Calculated properties

Calculations on La3AuAl3Sn2 (P-62m) with r²SCAN (remark: metallic, and in good metals electrons carry most of the heat) yield a K/G of 2.69, a longitudinal wave speed c_L of 3.82 km/s, a transverse sound velocity of 1.91 km/s, an average elastic wave velocity v_m of 2.14 km/s, a Debye temp. of 216 K and a κ_L,min of 0.49 W m-1 K-1.
Calculations on Al2Bi2BaO7 (R32) with r²SCAN yield a K/G of 2.72, a longitudinal wave speed c_L of 3.88 km/s, a transverse sound velocity of 1.93 km/s, an average elastic wave velocity v_m of 2.16 km/s, a Debye temp. of 247 K and a κ_L,min of 0.63 W m-1 K-1.
With r²SCAN, we obtain for Mg5YLa2 (I4/mmm) (remark: metallic, and in good metals electrons carry most of the heat) a K/G of 2.02, a longitudinal wave speed c_L of 4.10 km/s, a transverse sound velocity of 2.24 km/s, an average elastic wave velocity v_m of 2.50 km/s, a Debye temp. of 245 K and a κ_L,min of 0.52 W m-1 K-1.
With r²SCAN, we obtain for ZnRh3B (P6_3/mmc) (remark: metallic, and in good metals electrons carry most of the heat) a K/G of 4.88, a longitudinal wave speed c_L of 5.10 km/s, a transverse sound velocity of 2.05 km/s, an average elastic wave velocity v_m of 2.32 km/s, a Debye temp. of 295 K and a κ_L,min of 0.94 W m-1 K-1.
With r2SCAN+rVV10, we obtain for GaTlSe2 (I4/mcm) a K/G of 1.93, a longitudinal wave speed c_L of 2.92 km/s, a transverse sound velocity of 1.62 km/s, an average elastic wave velocity v_m of 1.80 km/s, a Debye temp. of 181 K and a κ_L,min of 0.39 W m-1 K-1.
With r2SCAN+U, we obtain for VGa2NiO6 (C2/c) a K/G of 2.40, a longitudinal wave speed c_L of 7.15 km/s, a transverse sound velocity of 3.70 km/s, an average elastic wave velocity v_m of 4.14 km/s, a Debye temp. of 560 K and a κ_L,min of 1.7 W m-1 K-1.
With r2SCAN+rVV10, we obtain for SrMg2Sb2 (P-3m1) a K/G of 1.44, a longitudinal wave speed c_L of 4.42 km/s, a transverse sound velocity of 2.66 km/s, an average elastic wave velocity v_m of 2.94 km/s, a Debye temp. of 282 K and a κ_L,min of 0.56 W m-1 K-1.
Calculations on Y5Bi4As (I4/mmm) with r2SCAN+rVV10 (remark: metallic, and in good metals electrons carry most of the heat) yield a K/G of 1.59, a longitudinal wave speed c_L of 3.92 km/s, a transverse sound velocity of 2.29 km/s, an average elastic wave velocity v_m of 2.54 km/s, a Debye temp. of 244 K and a κ_L,min of 0.49 W m-1 K-1.
With r²SCAN, we obtain for PdTa2Hf2 (I4/mmm) (remark: metallic, and in good metals electrons carry most of the heat) a K/G of 2.58, a longitudinal wave speed c_L of 4.10 km/s, a transverse sound velocity of 2.07 km/s, an average elastic wave velocity v_m of 2.32 km/s, a Debye temp. of 261 K and a κ_L,min of 0.65 W m-1 K-1.
Calculations on NbMo4Ir5 (P4/mmm) with r²SCAN (remark: metallic, and in good metals electrons carry most of the heat) yield a K/G of 1.82, a longitudinal wave speed c_L of 5.89 km/s, a transverse sound velocity of 3.32 km/s, an average elastic wave velocity v_m of 3.69 km/s, a Debye temp. of 446 K and a κ_L,min of 1.1 W m-1 K-1.
Calculations on Zn5Ag4Sc (P4/mmm) with r²SCAN (remark: metallic, and in good metals electrons carry most of the heat) yield a K/G of 3.02, a longitudinal wave speed c_L of 4.17 km/s, a transverse sound velocity of 2.00 km/s, an average elastic wave velocity v_m of 2.25 km/s, a Debye temp. of 265 K and a κ_L,min of 0.71 W m-1 K-1.
Calculations on In3PtPd2Y3 (P-62m) with r²SCAN (remark: metallic, and in good metals electrons carry most of the heat) yield a K/G of 3.61, a longitudinal wave speed c_L of 3.96 km/s, a transverse sound velocity of 1.78 km/s, an average elastic wave velocity v_m of 2.01 km/s, a Debye temp. of 214 K and a κ_L,min of 0.54 W m-1 K-1.